CH$_{2}$C(O)CHC(C)O(ads) → CH$_{2}$C(CH)O(ads) + CCO(ads) on Ru(0001) by rev-vdW-DF2 (remark: not checked against measurements) => reaction energy E$_{rxn}$, non-interacting separate adsorbates 0.13 eV
TaN(10-11) surface reaction C$_{2}$H$_{5}$* → CH$_{3}$CH* + H* (ε phase, N-terminated slab) by rev-vdW-DF2 (remark: not checked against measurements) => reaction energy E$_{rxn}$, non-interacting separate adsorbates -0.52 eV